Computed values

At the HSE06 ΔSCF on r2SCAN+rVV10 geometries level, a surface Al atom (bonded to F and 3 N; 1.7 Å below the adsorbate-free surface's top heavy atom; one of 2 alike) beside reacted InMe3 (split into C2H6In (on Al and F) and CH3 (on Al)) on AlN(0001) surface with three F atoms per four surface Al atoms (θ = 1.00 nm⁻²) (remark: its lab check passed, but had no case like this; the slab has an unscreened polarization field; the slab's own field lowers the top's lines by roughly 0.55 eV against the substrate's; other products may be lower) shows an Al 2p3/2 chemical shift referenced to the substrate's own Al 2p3/2 line of -0.51 eV.